Computed values

| compound | symmetry | method | formation energy per atom [eV atom⁻¹] |
|---|---|---|---|
| TiZrSeTe3 | P3m1 | rVV10 | -0.74 |